Formula, Symmetry, Case, Method, Remark, "Equilibrium activation energy Q for diffusion via Pd vacancies in the Pd-rich limit, measured from its lowest-energy site [eV]", "Activation energy for Pd-vacancy-mediated diffusion at equilibrium under Si-rich conditions, referenced to the most stable site [eV]"
Pd₂Si, "P6̄2m, #189", "solute Al atoms, Δμ_i ≤ 0 and vacancy E_f ≥ 0 as the only bounds on the rich limits, no limits from other compounds", r²SCAN, this method missed its lab check, 5.56, 1.65